Simulation summary

- excess K atom dissolved in P-doped SiO2 glass with P:Si of 1:8, charge +1, Fermi level at the gap centre, ⟨lowest-energy site⟩ averaged over the simulation cells: DD-PBE0 on r2SCAN geometries (remark: not checked against measurements; the glass is a bond-switching model) solution energy (against a free K atom) -3.81 eV
- interstitial Mo atom in fluorinated silicate glass (SiOF) containing 7% F, charge +2, Fermi level at the gap centre, ⟨lowest-energy site⟩ averaged over the simulation cells: HSE06 on r2SCAN geometries (remark: not checked against measurements; the glass is a bond-switching model) solution energy (against a free Mo atom) -0.71 eV
- glassy GeS₂, one He atom, lowest-energy site in one cell, centered 3.11 Å from the nearest atom of the pristine glass, shortest contact He–S 3.15 Å: r2SCAN on r2SCAN+rVV10 geometries (remark: not checked against measurements; a learned potential made the glass) solution energy (from the free gas, negative if bound) 0.04 eV
- amorphous Ta₇₅Si₂₅ with one added Al atom, relaxation started from the biggest holes in the network, averaged over sites: RPBE on r2SCAN geometries (remark: not checked against measurements; a learned potential made the glass) solution energy (against bulk Al) 0.95 eV